First-principles data

LaZnAsO in R-3m, no. 166 by DFT-LDA (remark: doubtful: it includes the strain energy of another functional's geometry) => formation enthalpy -1.9 eV/atom